First-principles data

RhNb₈ (R3̄), (011̄2) surface / DFT (r2SCAN) / WF: 3.90 eV
Cu2MoBr6 (C2/m), (021) surface / r2SCAN+rVV10 / WF: 5.90 eV
Mg₄YBa₃ (P4/mmm), (104) surface / DFT (r2SCAN) / WF: 2.82 eV
Al₇Pd₄La₃ (C2/m), (112) surface / r2SCAN+rVV10 / WF: 3.71 eV
IrSrP (P2₁3), (520) surface / DFT (r2SCAN) / WF: 3.25 eV
Hf₄CN (I4₁md), (100) surface / DFT (r2SCAN) / WF: 3.55 eV
InMgSc (P6̄2m), (303̄1) surface / DFT (r2SCAN) / WF: 3.91 eV
RhHfGe (Pnma), (013) surface / DFT (r2SCAN) / WF: 4.33 eV
Al₃IrZr₂ (P6₃/mmc), (101̄0) surface / DFT (r2SCAN) / WF: 3.67 eV
SnHfCu₂ (P6₃/mmc), (101̄0) surface / DFT (r2SCAN) / WF: 4.92 eV
YReB4 (Pbam), (211) surface / r2SCAN+rVV10 / WF: 4.20 eV
Th₂LaAs₃ (Immm), (010) surface / r2SCAN+rVV10 / WF: 3.01 eV
Pd₆Te (R3̄m), (0001) surface / DFT (r2SCAN) / WF: 4.70 eV
Nb₂HfB₄ (Immm), (001) surface / DFT (r2SCAN) / WF: 3.90 eV
Ni₃Hf (Pmmn), (021) surface, non-spin-polarized / r2SCAN+rVV10 / WF: 4.40 eV
AlZr₃N (Cmcm), (010) surface / r2SCAN+rVV10 / WF: 3.89 eV